First-principles data

compound	space group	system	method	remark	result
Au₃In₃S₃Te₂Se	Cm	-	PET-OMat-S (machine-learned potential)	-	E_f -0.24 eV/atom
β-tin telluride	-	iron atom occupying a tin lattice site, on 1 of 16 sublattice sites	PBEsol	-	calculated HOMO-LUMO energy gap ΔEHL 0.000 eV
MnFe₂PdNi₂	P4mm	-	PBEsol+DMFT	-	largest lasting magnetic moment of any d shell in the paramagnetic regime 3.466 Bohr magnetons; maximum instantaneous local moment of a d shell 3.634 Bohr magnetons
FeCo₂Pt₅Ni₂	P4/mmm	-	r²SCAN	-	volume 13.4 Å^3/atom
Ir₂CoGa₄	R-3m	rhodium atom occupying an iridium lattice site, on 1 of 8 sublattice sites	PET-OMat-S (machine-learned potential)	-	ΔE_sub -0.30 eV
Ca4Pt3Ag	R-3m	-	HSE06	-	calculated band-gap energy 0.00 eV
RuCo₂Al	Fm-3m	-	TASK	-	density of states within about 0.2 eV of the Fermi energy 0.239 states/eV per atom; ⟨vF⟩ 8.092 10⁵ m/s; spin polarization P close to the Fermi level 31.78 %; maximum local spin moment 1.719 Bohr magnetons
Zr₈C₂SO	C2/m	-	HSE06	-	density of states within about 0.4 eV of the Fermi energy 0.534 states/eV per atom
YFe₂Ge₂	I4/mmm	-	r²SCAN	-	net spin moment 0.92 μB/atom
Sr3Au4Cu2	C2/m	(110) surface, 8.3 Å film	HSE12s	-	calculated band-gap energy 0.00 eV
Sr₁₁Ca	P4/mmm	neutral vacancy on the strontium sublattice (site 2 of 5), 24-atom supercell	r²SCAN	-	density of states within about 0.4 eV of the Fermi energy 1.250 states/eV per atom
LaZnSi	I-4m2	neutral vacancy on the zinc sublattice, 30-atom simulation cell, with respect to the elemental phases	PET-OMAD-S (machine-learned potential)	-	defect formation enthalpy ΔHf 0.81 eV
Pb₇HgTe₈	Pmmm	neutral vacancy on the lead sublattice (site 2 of 4), 32-atom simulation cell, with respect to the elemental phases	r²SCAN	-	defect formation enthalpy ΔHf 2.15 eV
Cd₂Hg₃Zn₂Te₇	P1	indium atom occupying a mercury lattice site (site 3 of 3), on 1 of 6 sublattice sites	r²SCAN	-	a-axis lattice constant 4.561 Å; b 10.25 Å; length of lattice vector c 11.22 Å; avg. dopant–NN distance (4 neighbors) 2.884 Å; volume change per atom 1.246 %
Ta₃Mo(110) slab	Fm-3m	9.2 Å slab	PBEsol	-	γ_surf 2.68 J/m²
AlGa	Amm2	Mg substituting for Al (next to 8 Al and 2 Ga), 1 in 15	r²SCAN	-	density of states within about 0.4 eV of the Fermi energy 0.357 states/eV per atom
B₂Al₃N₅	Imm2	-	r²SCAN	doubtful	harmonic average of the effective mass of holes over crystal directions 0.801 m_0
Sc₅SeS₅(100) slab	C2/m	5.5 Å slab	v2-sregTM	-	density of states within about 0.2 eV of the Fermi energy 0.456 states/eV per atom
Sc₄GeAsTe₂	P2/m	neutral germanium-on-scandium antisite (next to 1 As, 2 Ge and 3 Te), 32-atom simulation cell, with respect to the elemental phases	SevenNet-l3i5 (machine-learned potential)	-	defect formation enthalpy ΔHf 2.19 eV
orthorhombic iron tetraboride	-	copper atom occupying an iron lattice site, on 1 of 8 sublattice sites	rev-vdW-DF2	doubtful: it includes the strain energy of another functional's geometry	ΔE_sub 3.18 eV
Rb₃BAs₂(110) slab	C2/c	13.0 Å slab	HISS	-	ionization potential 3.11 eV
VP₂O₇	P1	neutral vanadium-on-phosphorus antisite, 40-atom supercell	r2SCAN+D3(BJ)-ATM	-	cell spin magnetic moment 4 Bohr magnetons; maximum local spin moment 0.768 Bohr magnetons
Sc3Ir2Cu	Cmmm	neutral Sc vacancy (14-fold site), 24-atom cell, from the pure elements	PET-MAD-S 1.6 (machine-learned potential)	-	defect formation enthalpy ΔHf 3.73 eV
Li₂CaGe(110) slab	Fm-3m	13.9 Å slab	r2SCAN+D3(BJ)-ATM	-	γ_surf 0.97 J/m²
niobium gallium carbide MAX phase	P6₃/mmc	tungsten atom occupying a niobium lattice site, on 1 of 16 sublattice sites	r²SCAN	-	density of states within about 0.4 eV of the Fermi energy 0.380 states/eV per atom
Ta₄NbW	P4/mmm	-	PBEsol	-	volume 17.3 Å^3/atom
strontium pyroniobate (Sr₂Nb₂O₇)	C2/m	neutral vacancy on the niobium sublattice, 33-atom supercell	PBEsol+SOC	doubtful: the run may have ended in a false, metastable or unconverged electronic or spin state	cell spin magnetic moment 1 Bohr magnetons; maximum local spin moment 0.611 Bohr magnetons; maximum absolute local orbital moment 0.010 Bohr magnetons
Ti₅NbCN₅	P3m1	neutral carbon-on-nitrogen antisite (site 5 of 5), 48-atom simulation cell, with respect to the elemental phases	r2SCAN-L	doubtful: it includes the strain energy of another functional's geometry	defect formation enthalpy ΔHf 1.45 eV
LaAsO4	I41/a	Sn substituting for As, 1 in 4	BLYP	-	cell spin magnetic moment 1 Bohr magnetons; maximum local spin moment 0.130 Bohr magnetons
Cu₇In₆	R-3m	-	r²SCAN	-	a-axis lattice constant 5.230 Å; length of lattice vector c 27.17 Å; mass density 8.776 g/cm3; average nearest-neighbor distance 2.669 Å; separation of the closest pair of atoms 2.553 Å
CaLaCo4Ge4	P4/mmm	-	PET-OMat-S (machine-learned potential)	-	softest optical mode frequency at q = 0 (negative if unstable) 82.98 cm⁻¹
Ga2AlTe3	C2/m	neutral O interstitial, 36-atom cell, from the pure elements	PBEsol	doubtful: it includes the strain energy of another functional's geometry	defect formation enthalpy ΔHf -3.23 eV